Formula  Symmetry  Case  Theory  Strain normal to the (0001) plane [%]
DyFeCo4 intermetallic  #187  ε_biax = +0.5% in the (0001) plane  PBEsol  -0.409